Simulation summary

Zr6MnSn2 (space group P-62m); PET-OMat-S (machine-learned potential); C44: 64.63 GPa; polycrystalline Poisson's ratio ν (Hill average): 0.292; longitudinal wave velocity of the polycrystalline aggregate: 4.850 km/s; isotropic aggregate VS: 2.629 km/s; Debye temperature from elastic constants: 313.8 K
Sc2RuCu (space group Fm-3m); DFT-r2SCAN; C44: 56.84 GPa; polycrystalline Poisson's ratio ν (Hill average): 0.325; longitudinal wave velocity of the polycrystalline aggregate: 5.456 km/s; isotropic aggregate VS: 2.776 km/s; Debye temperature from elastic constants: 363.6 K